Computed values

[WC] V4Cr2Mn3 (space group P-3m1), (11-20) surface, 8.0 Å film: work function = 4.5 eV
[r2SCAN+D3(BJ)-ATM] Ta2O5 (space group Cmmm), S substituting for O (site 3 of 3), 1 in 30: substitution energy = 4.0 eV
[DFT-PBEsol] Fe2Pt2PdMn3 (space group C2/m, no. 12): lattice constant a = 7.363 Å, lattice constant b = 7.469 Å, lattice constant c = 5.338 Å, density = 12.04 g/cm³, mean distance to the nearest neighbour = 2.622 Å, mean distance from Mn to its 12 nearest neighbours = 2.663 Å
[optB88-vdW] BaYBi (space group I4/mmm): density of states within about 0.2 eV of the Fermi level = 1.414 states/eV per atom